GGA-PBE predicts that Ba2CoNiSe4 (P4mm) has a density of states within about 0.2 eV of the Fermi level of 0.649 states/eV per atom, a spin polarisation near the Fermi level of -14.65 % and a largest spin moment on one atom of 0.583 μB. vdW-DF-cx gives NbMoSe2Te2 (P-6m2) (at 3 GPa) (remark: doubtful: the average over energy may be far from the value at the Fermi level itself, and can even change the other way) a density of states within about 0.2 eV of the Fermi level of 0.813 states/eV per atom. PBEsol+SOC gives CsCl-type RuSi (Pm-3m) (remark: doubtful) a density of states within about 0.2 eV of the Fermi level of 0.124 states/eV per atom. GGA-PBE predicts that ordered Hf0.6Ti0.4N (R-3m) (uniaxial strain ∥ [0001]: +2%, transverse dimensions constant) has a density of states within about 0.2 eV of the Fermi level of 0.372 states/eV per atom, an energy relative to the unstrained cell of 5.673 meV/atom and a uniaxial stress, positive in tension of 8.506 GPa. revPBE predicts that SnSiS4 (F-43m) has a density of states within about 0.2 eV of the Fermi level of 1.613 states/eV per atom. DFT-LDA predicts that TiMoS2Te2 (P-6m2) (-1.5% (0001) biaxial strain) has a density of states within about 0.2 eV of the Fermi level of 0.651 states/eV per atom and a largest spin moment on one atom of 0.000 μB. GGA-PBE predicts that ZrVC2 (R-3m) has a density of states within about 0.2 eV of the Fermi level of 0.458 states/eV per atom and a mean Fermi velocity of 3.918 10⁵ m/s. GGA-PBE gives CoFe3 (P4/mmm) (+1.5% (001) biaxial strain) a density of states within about 0.2 eV of the Fermi level of 0.547 states/eV per atom, a mean Fermi velocity of 3.711 10⁵ m/s, a spin polarisation near the Fermi level of -14.86 % and a largest spin moment on one atom of 2.625 μB. GGA-PBEsol gives BaSrFeBiO6 (F-43m) ([110] axis strained uniaxially by -0.5%) (remark: not the ground state; doubtful) a density of states within about 0.2 eV of the Fermi level of 0.096 states/eV per atom and a spin polarisation near the Fermi level of -75.64 %. PBE+D2 gives VSe2 (vanadium diselenide) (P-3m1) (remark: not the ground state) a density of states within about 0.2 eV of the Fermi level of 0.639 states/eV per atom, a mean Fermi velocity of 3.374 10⁵ m/s, a spin polarisation near the Fermi level of -0.33 % and a largest spin moment on one atom of 0.461 μB. GGA-PBEsol gives Cu3Sb2P4 (P-43m) a density of states within about 0.2 eV of the Fermi level of 0.510 states/eV per atom. DFT-LDA predicts that RuWCN (Pmm2) (cell parameters taken from TaWCN) has a density of states within about 0.2 eV of the Fermi level of 0.883 states/eV per atom and a mean Fermi velocity of 2.776 10⁵ m/s. GGA-PBE predicts that MoCr3Si4 (R3) has a density of states within about 0.2 eV of the Fermi level of 0.966 states/eV per atom. r²SCAN predicts that TaPbSe2 (P-6m2) has a density of states within about 0.2 eV of the Fermi level of 0.344 states/eV per atom and a mean Fermi velocity of 5.411 10⁵ m/s. r2SCAN+D3(BJ) predicts that CuSiN2 (P-6m2) has a density of states within about 0.2 eV of the Fermi level of 0.237 states/eV per atom and a mean Fermi velocity of 6.061 10⁵ m/s. AM05 predicts that NiAl (nickel monoaluminide) (Pnma) has a density of states within about 0.2 eV of the Fermi level of 0.375 states/eV per atom. GGA-PBE gives AuCuAl2 (P-3m1) a density of states within about 0.2 eV of the Fermi level of 0.388 states/eV per atom and a mean Fermi velocity of 9.724 10⁵ m/s. PBE+D3(BJ) predicts that Sn2NF4Cl (Pmmm) has a density of states within about 0.2 eV of the Fermi level of 0.712 states/eV per atom. GGA-PBEsol gives CoPb3S4 (Cmmm) (remark: not the ground state) a density of states within about 0.2 eV of the Fermi level of 0.544 states/eV per atom, a spin polarisation near the Fermi level of -58.68 % and a largest spin moment on one atom of 2.052 μB. BLYP predicts that TaWAs2 (Pmm2) has a density of states within about 0.2 eV of the Fermi level of 0.410 states/eV per atom and a mean Fermi velocity of 4.351 10⁵ m/s. r²SCAN predicts that HfNbC2 (R-3m) (on the lattice of HfWC2) has a density of states within about 0.2 eV of the Fermi level of 0.293 states/eV per atom and a mean Fermi velocity of 6.916 10⁵ m/s. GGA-PBE gives MoReS2Se2 (P3m1) a density of states within about 0.2 eV of the Fermi level of 0.480 states/eV per atom. GGA-PBEsol predicts that RuW7 (Im-3m) ([111] axis strained uniaxially by +1.6%) has a density of states within about 0.2 eV of the Fermi level of 0.701 states/eV per atom, an energy relative to the unstrained cell of 4.385 meV/atom and a uniaxial stress, positive in tension of 5.886 GPa. Experimentally, unstrained Pr2CuO4 (I4/mmm) has an ordered moment of 0.4 μB (for Cu, neutron scattering). GGA-PBEsol predicts that Pr2CuO4 (praseodymium cuprate) (I4/mmm) (strained +2.4% in shear between [100] and [001]) has a density of states within about 0.2 eV of the Fermi level of 1.934 states/eV per atom, a spin polarisation near the Fermi level of 96.32 %, a largest spin moment on one atom of 1.687 μB, an energy relative to the unstrained cell of 0.925 meV/atom and a shear stress of 0.949 GPa.